Simulation summary

Formula; System; Theory; Remark; Bulk-referenced ionization potential (average of the two surfaces) [eV]
a free-standing (100) film of 8 cation layers cut from polar orthorhombic (Pca21) HfO2; polar axis c, bare; one-shot HSE06 on r2SCAN+rVV10 orbitals and geometries; "this method missed its lab check; the k-mesh can miss a band edge"; 8.79
slab model of the tetragonal Hf0.5Zr0.5O2 (110) surface (P42/nmc, free-standing, 6 cation layers); indexed on a 3.6 × 3.6 × 5.2 Å cell, Hf and Zr in alternate planes, in-plane lattice relaxed, with areas as cut, bare; HSE06 on r2SCAN+rVV10 geometries; "this method missed its lab check; the k-mesh can miss a band edge"; 9.00